DFT results

Task: estimate the ωB97X-D3(BJ) result for the gas-phase protonolysis TS for Zr(NH<sub>2</sub>)Cl<sub>3</sub> + NH<sub>3</sub> → Zr(NH<sub>2</sub>)<sub>2</sub>Cl<sub>2</sub> + HCl (singlet path).
Answer: d(H–Cl) of the forming bond 1.31 Å and forming-bond H-Cl Mayer BO 0.86

Task: estimate the PBEsol with a finer k-mesh on r2SCAN+rVV10 geometries result for FE Hf<sub>0.5</sub>Zr<sub>0.5</sub>O<sub>2</sub>(001) (Pca2_1) between (001)-oriented copper plates with no voltage across them (8 cation planes thick, ordered alloy, fcc Cu strained to fit the film, abrupt single-domain model, polarization counted from cubic fluorite) (remark: the same calculation in HSE06 missed its lab check).
Answer: electron Schottky barrier height with polarization pointing toward the interface 1.86 eV

Task: estimate the RPBE//rev-vdW-DF2 result for the reaction Ru(CH2CHCH2)2(cod)* → Ru(CH2CHCH2)(CH2CCH2)(cod)* + H* on Ru(0001) precovered with 7.5 NH per nm² (1.59 nm² cell, cod: 1,5-cyclooctadiene) (remark: the layer has a lower arrangement that the search missed; it binds differently on the clean surface).
Answer: transition-state energy relative to that on the clean surface, both referenced to the gas phase 0.57 eV

Task: estimate the r²SCAN result for an O atom (bonded to 1 In and 3 Zn; 3.95 Å from the defect) at an O vacancy with one H 2.1 Å away (charge -1; as H on metal; the missing O was bonded to 2 In and 2 Zn; the metals nearest to the vacant site are In at 1.4 Å, Zn at 2.2 Å, Zn at 2.6 Å, Zn at 2.7 Å and In at 2.7 Å) in amorphous InGaZnO_x (In/Ga/Zn molar ratio 5/1/6) (remark: not checked against measurements; a learned potential made the glass; the structure isn't a minimum in HSE06; it may ionize in a larger cell; metals trap two of the electrons, and in HSE06 such forms are almost never as stable as charge +1; without the cell's charged background, about 0.2 eV higher per unit of positive charge; with the core hole its sign may differ).
Answer: initial-state O 1s binding energy relative to the average for oxygen in the defect-free film 0.21 eV and initial-state chemical shift of the O 1s XPS binding energy from the same atom's defect-free value 0.05 eV

Task: estimate the HSE06 ΔSCF on r2SCAN+rVV10 geometries result for a C atom (in C2H5O; bonded to 2 H, O and C) of the adsorbed product of the step OH* + EtOH → OEt* + H2O on hydroxylated SnO<sub>2</sub>(110) surface of rutile carrying 4.7 terminal plus 4.7 bridging OH per nm² (coverage 0.78 per nm²) (remark: its lab check passed, but had no case like this; the product may have lower forms).
Answer: C 1s core ionization energy (relative to the vacuum level of the surface with no adsorbate, calibrated using one experimental peak) 291.06 eV

Q: What does r2SCAN+rVV10 give for EtOH adsorbed on GaAs(100)-(2×2), ending in As dimers with one H each (coverage 0.78 per nm², intact)?
A: The shortest non-bonded adsorbate H to surface As distance is 2.59 Å.

Task: estimate the r2SCAN ΔSCF on r2SCAN+rVV10 geometries result for an Al atom (bonded to 3 Cl, and to F of the surface) of intact adsorbed AlCl3 on F-terminated m-HfO<sub>2</sub>(-111) (18.3 F nm⁻²) (coverage 0.76 per nm²) (remark: its lab check passed, but had no case like this; the surface is metastable, as it has a lower form; its calibration, in a metal, may not carry over; a bond of the surface opens).
Answer: Al 2p3/2 core ionization energy (relative to the vacuum level of the surface with no adsorbate, calibrated using one experimental peak) 82.16 eV

Task: estimate the harmonic transition-state theory on RPBE//rev-vdW-DF2 result for the reaction MoO2Br2* → MoOBr2* + O* on Mo(321) precovered with 5.4 Al per nm² (1.11 nm² cell) (remark: may be too fast, as any rise to the separated fragments isn't counted).
Answer: log10 of the probability of reaction per surface impingement from the gas at 300 °C 0.0

Q: What does TASK give for O interstitial near the m-HfO<sub>2</sub>(001)/a-SiO<sub>2</sub> interface (6.3 Å into the monoclinic HfO2 from interface 1, bonded to 3 Hf + 1 O at charge +2, bonded to 3 Hf at charge -2) (remark: one site in one model; a metastable level in HSE06; the same calculation in HSE06 missed its lab check)?
A: The E<sub>t</sub> − E<sub>V</sub> (+2/+1, m-HfO<sub>2</sub>) is 0.81 eV, the E<sub>t</sub> − E<sub>V</sub> (+1/0, m-HfO<sub>2</sub>) is 0.39 eV and the E<sub>t</sub> − E<sub>V</sub> (0/-1, m-HfO<sub>2</sub>) is 1.82 eV.

Q: What does GGA-PBEsol give for substitutional Ge on the Cu sublattice at the Σ5 (310)/[001] STGB in θ-CuAl<sub>2</sub> (one solute atom per 0.91 nm²) (remark: not checked against measurements)?
A: The change in Griffith work of interfacial separation per solute atom (Rice-Wang, negative if embrittling), solute at the energetically preferred site on either fracture surface is -1.26 eV.

Q: What does r²SCAN give for the Ti-doped Σ5 (001) twist grain boundary of fcc Al (substituting for Al, 1.25 solute atoms per nm²) (remark: the solute changed the boundary's structure)?
A: The shortest Ti–Al interatomic distance is 2.75 Å and the increase in normal expansion over the pure, solute-free grain boundary is -0.01 Å.

Task: estimate the r2SCAN+rVV10 result for the reaction Si-O + CH3OH → Si-OCH3 + H-O of one molecule with one Si-O bond in a-Zn<sub>2</sub>SiO<sub>4</sub> (at one 1.58 Å bond picked for a low transition state, with the attacked Si bonded to 4 O, and the leaving O to 1 Si and 1 Zn at an angle of 136° to the bond, with the molecule beside it, before it reacts) (remark: a learned potential made the glass; other bonds change too).
Answer: Bader charge on Si at the site of attack 3.22 e, partial charge (Bader) on the leaving O -1.51 e, Bader charge of the oxygen from the molecule -1.20 e and Bader charge of the transferred hydrogen 0.65 e

Task: estimate the DFT-LDA result for ZB AlN containing 25% calcium and 25% tin (cation basis) (stress-free, one quasi-random Al24Ca12Sn12N48 cell) (remark: not checked against measurements).
Answer: relative energy (wurtzite phase = 0) 69.1 meV per formula unit

Q: What does HSE give for Mg on Al's site next to interstitial Cu in alpha-Al2O3 (R-3c) (charge +1, spin 1/2, about C1 symmetry, nucleus: O with 3 Al at 1.86 to 2.04 Å, 1 Cu at 1.95 Å and 1 Mg at 2.08 Å, 1.95 Å from the atom with the most spin)?
A: The integrated p spin density inside the atomic PAW sphere is 0.062 electrons.

Task: estimate the r²SCAN result for IrO<sub>2</sub> (P4<sub>2</sub>/mnm) (rutile-type structure, in shear on (010) along [001], other stresses relaxed) (remark: run without spin, though a magnetic state lies lower at the highest stress).
Answer: τ<sub>true</sub>(γ = 1.4%) 1.64 GPa, τ<sub>true</sub>(γ = 3.5%) 4.11 GPa, τ<sub>true</sub>(γ = 7%) 8.23 GPa, τ<sub>true</sub>(γ = 10.5%) 12.4 GPa, τ<sub>true</sub>(γ = 14%) 16.6 GPa and τ<sub>true</sub>(γ = 17.5%) 20.7 GPa

Q: What does r²SCAN give for vacancy-assisted hafnium migration in RuTi (Pm-3m) (starting from Hf on Ru's site and a vacancy of Ru, whose lowest pair has Hf moved to Ti's site, rich limits set by the pure elements or spontaneous vacancies, ignoring other compounds) (remark: this method missed its lab check; a structure wasn't relaxed in its final electronic state; may not be converged with the cell's size; an upper bound; diffusion in real samples may be far faster)?
A: The activation energy of diffusion with equilibrium vacancies, Ru-rich is 6.40 eV and the activation energy of diffusion with equilibrium vacancies, Ti-rich is 4.70 eV.